Calculated properties

crystal	space group	functional	effective mass of electrons [m₀]
Fr2Ag2ZrTe4	C222	r²SCAN+rVV10	0.66
BaZn(SeO3)2	P21/c	r2SCAN	2.70